Simulation summary

| Compound | Symmetry | Case | Functional | Remark | Result |
|---|---|---|---|---|---|
| ordered Mg0.5Cd0.5Te | Cm | cadmium-on-magnesium antisite defect (Cd_Mg), 2a site (0.25, 0, 0.75), most favorable growth conditions for the defect | r²SCAN+rVV10 with HSE06 band edges | - | defect formation enthalpy with the Fermi energy at midgap -0.01 eV |
| CeAu4Zn2 | I4/mmm | (211) surface, ending in Au over Zn | r²SCAN | - | surface energy σ 0.97 J m-2 |
| cubic Y2O3 | - | substitutional silicon on the yttrium site adjacent to substitutional silicon on the yttrium site (Si_Y–Si_Y) | HSE | the host may rearrange around Si_Y–Si_Y(-2) | metastable E(2-/-) - E_VBM 4.62 eV; metastable E_CBM - E(2-/-) 1.04 eV |
| La4N2Se3(100) | C2/c | terminated by half a layer of Se, with Se and La beneath | r²SCAN+rVV10 | - | change in distance of the outermost Se atoms from the slab midplane on relaxation -0.09 Å |